HSE06 predicts that V_Au^0 (site 1 of 2) in trigonal BiSn5Cu4Au2 (P3m1) (36-site supercell) has a density of electronic states g(E) within roughly 0.4 eV on either side of the Fermi level of 0.306 states/eV per atom.
LDA gives TiWCoPt (Pmmm) a density of electronic states g(E) within roughly 0.4 eV on either side of the Fermi level of 0.912 states/eV per atom.
rev-vdW-DF2 predicts that In_Ge (site 1 of 2) in trigonal Pd2Ge (P31m) (site fraction 1/9) has a density of electronic states g(E) within roughly 0.4 eV on either side of the Fermi level of 0.284 states/eV per atom.
HSE06 gives a neutral Mg-on-In antisite in MgPd3In3 (R-3m) (28-atom cell) a density of electronic states g(E) within roughly 0.4 eV on either side of the Fermi level of 0.322 states/eV per atom.